Computed values

crystal  symmetry  case  method  result
La₅InTe₈  #82  temperature: 300  Boltzmann equation in PET-MAD, on a structure that the potential relaxed and DFT didn't  relative weight of the Wigner coherence term in κ_lat at 300 K (BTE with an ML interatomic potential) 20 %; fraction of the scattering of heat-carrying phonons arising from four-phonon (4ph) processes at 300 K in a Boltzmann transport calculation with a machine learning interatomic potential (MLIP) 12 %; phonon mean free path at 50% cumulative lattice thermal conductivity at 300 K (BTE, machine-learning potential) 11.3 nm
SrCuTeF  #129  -  r²SCAN  computed bandgap energy 1.84 eV
LiAg3Br4  P-43m  -  r2SCAN+rVV10  volume 28.2 Å3/atom
Cs₃BiBr₆  #14  -  r2SCAN+rVV10  static dielectric constant ε0 7.2
IrPd6Pt9P2  C2/m  -  r²SCAN  ⟨ε2^inter⟩ (λ = 800–2500 nm) 78.3; mean absorption cross section per unit volume of a small sphere in water at wavelengths from 700 to 1350 nm 2.9 μm² per μm³; mean absorption cross section per unit volume of a small sphere in water at wavelengths from 400 to 700 nm 14.1 μm² per μm³
NaCd₂SbTe  #156  -  r²SCAN  theoretical density 5.43 g cm⁻³; E_compound − E_competing phases -5 meV per atom; cohesive energy of the solid 2.11 eV per atom
Li4FeSb2  P4122  -  r2SCANh  energy gap at the r²SCANh level 1.01 eV; minimum direct gap minus fundamental gap from r2SCANh 0.06 eV
Cu₂P  #225  -  PBEsol, Reuss's bound at 300 K  BR (300 K, PBEsol) 130.9 GPa